Calculated properties

| Compound | System | Functional | Remark | Result |
|---|---|---|---|---|
| amorphous In-Zn oxide (In:Zn = 1:3) | Zn atom (bonded to 3 O; to 4 O without the defect; 2.30 Å from the defect) at an O vacancy (charge +2; the missing O was bonded to 1 In and 4 Zn; nearest metals Zn at 2.0 Å, Zn at 2.1 Å, Zn at 2.3 Å, In at 2.4 Å and Zn at 3.0 Å) | r2SCAN | such values missed their lab check; a learned potential made the glass; includes a lasting rearrangement of the glass | ⁶⁷Zn quadrupole coupling constant (C_Q) 49.7 MHz; quadrupolar asymmetry 0.42 |
| amorphous Ga-Zn oxide (Ga:Zn = 1:1) | Zn atom (bonded to 3 O; to 4 O without the defect; 1.69 Å from the defect) at an O vacancy with one H 2.4 Å away (charge -1; as H on metal; the missing O was bonded to 1 Ga and 2 Zn; the metals nearest to the vacant site are Ga at 1.4 Å, Zn at 1.6 Å, Zn at 1.7 Å, Ga at 3.3 Å and Ga at 3.4 Å) | HSE06 on r2SCAN geometries | such values missed their lab check; a learned potential made the glass; metals trap two of the electrons | ⁶⁷Zn quadrupole coupling constant (C_Q) -19.0 MHz |
| amorphous Ga-Zn oxide (Ga:Zn = 2:1) | Zn atom (bonded to 4 O; 3.00 Å from the defect) at interstitial H (charge -1; as H on metal; nearest metals Ga at 1.6 Å, Ga at 2.7 Å, Zn at 3.0 Å, Zn at 3.0 Å and Ga at 3.1 Å) | HSE06 on r2SCAN geometries | such values missed their lab check; a learned potential made the glass; usually not the lowest form at this charge | ⁶⁷Zn quadrupole coupling constant (C_Q) 13.5 MHz |
| amorphous In-Ga-Zn-O (In:Ga:Zn = 1:1:4) | Zn atom (neighbours O at 1.92, 1.93, 1.97 and 1.99 Å; nearest metal Zn at 2.90 Å; 2.46 Å from the defect) at interstitial H (charge +1; as a hydroxyl; nearest metals Zn at 2.4 Å, Zn at 2.5 Å, Zn at 2.5 Å, Zn at 2.7 Å and In at 3.2 Å) | r2SCAN | such values missed their lab check; a learned potential made the glass | ⁶⁷Zn quadrupole coupling constant (C_Q) 15.0 MHz; quadrupolar asymmetry 0.81 |